Simulation summary

Calculations on the reaction Ta(N(CH3)2)4* → Ta(N(CH3)2)3* + N(CH3)2* on N-terminated ε-TaN(10-11) with RPBE//rev-vdW-DF2 (remark: the top lies below the separated reactants or products) yield an energy barrier for the surface reaction from the adsorbed initial state of -0.03 eV.

Calculations on CH3N(C)CH2* → CH3N(C)CH* + H* on Rh(111) with RPBE//rev-vdW-DF2 yield an energy barrier for the surface reaction from the adsorbed initial state of 0.75 eV.

Calculations on atomic Cl adsorbed on bare bixbyite In2O3(111) (adsorbate loading of 0.56 per nm²) with r²SCAN+rVV10 yield a q_ads (Bader, net) of -0.67 e, an adsorption-induced change in vacuum level, ΔE_vac of 0.17 eV and an absolute net spin population of the adsorbate from Hirshfeld analysis of 0.00 Bohr magnetons.

With ωB97X-D3(BJ), we obtain for gaseous SiCl3(OCH2CF3)⁻ (doublet, anion of: trichloro(2,2,2-trifluoroethoxy)silane) a highest Hirshfeld-partitioned spin population at a single Cl center of 0.19 and a Hirshfeld spin population on the 2,2,2-trifluoroethoxo ligand of 0.03.

Calculations on a C atom (in C9H17HfN2; bonded to H, 2 C and Hf; one of 5 alike) of the adsorbed product of the step HfCp(NMe2)3 → Hf(C5H5)(NMe2)2* + NMe2* on clean (-111) face of HfO2 in the monoclinic phase (coverage = 0.76/nm2) with r²SCAN ΔSCF on r²SCAN+rVV10 geometries (remark: its lab check passed, but had no case like this; the product may have lower forms) yield a binding energy Eb of the carbon 1s level with respect to the vacuum level of the surface without adsorbates (calibrated to one measured line) of 289.97 eV.

Calculations on interstitial H near the interface of SiO2 on Si(110) (2.2 Å into the Si from interface 1, bonded to 2 Si at charge +1, bonded to 1 Si at charge -1) with HISS (remark: one site in one model; one charge is only metastable; the same calculation in HSE06 missed its lab check) yield a thermodynamic transition level ε(+1/0) relative to the Si valence band maximum of 1.49 eV.

With DFT (PBEsol), we obtain for CaHg3 in P63/mmc (structure optimized with r2SCAN) an average Fermi velocity of 8.97 ×10⁵ m/s.

With DFT (PBEsol), we obtain for wurtzite AlN with Ca on 8.33% of the cation sites and Zr on 8.33% of the cation sites ((0001) film at 0% biaxial strain, one quasi-random Al40Ca4Zr4N48 cell, single domain) (remark: not checked against measurements) an e33 piezoelectric coefficient of 1.84 C m⁻², an e31 piezoelectric coefficient of -0.69 C m⁻², an e15 piezoelectric coefficient of -0.38 C m⁻² and a piezoelectric modulus e31,f of a laterally clamped film of -1.50 C m⁻².